PdIrMg₂ in #123 by DFT (r2SCAN) -> field gradient Vzz (Mg) 1.14 ×10²¹ V/m², field gradient's asymmetry (Mg) 0.84, quadrupole coupling size (Mg) 5.50 MHz, highest NQR line (Mg) 1.49 MHz, field gradient Vzz (Pd) 3.94 ×10²¹ V/m², field gradient's asymmetry (Pd) 0.00
Zn₂CuPdSr in #44 by DFT (r2SCAN) -> field gradient Vzz (Sr) 2.75 ×10²¹ V/m², field gradient's asymmetry (Sr) 0.19, quadrupole coupling size (Sr) 20.3 MHz, highest NQR line (Sr) 3.38 MHz, field gradient Vzz (Pd) -4.90 ×10²¹ V/m², field gradient's asymmetry (Pd) 0.64
Eu₂AsO₇C in #2 by DFT (r2SCAN) -> field gradient Vzz (C) 3.05 ×10²¹ V/m², field gradient's asymmetry (C) 0.14, field gradient Vzz (As) 3.39 ×10²¹ V/m², field gradient's asymmetry (As) 0.90, quadrupole coupling size (As) 25.5 MHz, highest NQR line (As) 14.3 MHz
GaS in R-3m by r²SCAN+rVV10 -> field gradient Vzz (Ga) -8.57 ×10²¹ V/m², field gradient's asymmetry (Ga) 0.00, quadrupole coupling size (Ga) 35.4 MHz, highest NQR line (Ga) 17.7 MHz, field gradient Vzz (S) -6.05 ×10²¹ V/m², field gradient's asymmetry (S) 0.00